formula, space group, theory, result
NiF4, C2/m, r2SCAN+U+rVV10, mean Bader basin volume (Ni) 9.1 Å³; mean Bader basin volume (F) 13.2 Å³
Ba2Zn7In, P-4m2, r²SCAN, mean Bader basin volume (Ba) 27.0 Å³; mean Bader basin volume (Zn) 21.1 Å³; mean Bader basin volume (In) 26.1 Å³
Ta5Ru, C2/m, r²SCAN, mean Bader basin volume (Ta) 16.7 Å³; mean Bader basin volume (Ru) 19.5 Å³
Rb3VTe2Se2, Fmm2, r2SCAN+rVV10, mean Bader basin volume (Rb) 30.3 Å³; mean Bader basin volume (V) 11.9 Å³; mean Bader basin volume (Te) 55.0 Å³; mean Bader basin volume (Se) 44.1 Å³